Calculated properties

compound & symmetry & case & theory & volume [Å^3/atom] \\
\hline
B$_{4}$P$_{3}$As & P3m1 & - & PBEsol & 12 \\
Bi$_{2}$OS$_{2}$ & P4/nmm & at 2 GPa & HSE06+D3 & 21 \\